Within r2SCAN+rVV10, the ligand transfer F* + HI → I* + HF, which hands I to a top Al atom (originally bonded to 2 O and 2 F) on am-Al₂O₃ with 7.2 F per nm² of surface (A = 1.11 nm² per surface cell) (remark: one patch of a glass that a learned potential made; the surface is metastable, as it has a lower form) is found to have an iodine-aluminum distance in the transition-state geometry, for the bond that forms of 2.84 Å, a hydrogen-fluorine distance in the transition-state geometry, for the bond that forms of 1.29 Å, a H-I separation at the saddle point (bond broken in the reaction) of 1.80 Å, a F-Al separation at the saddle point (bond broken in the reaction) of 1.78 Å and a lower bound for the TS imaginary mode (magnitude) of 403 1/cm.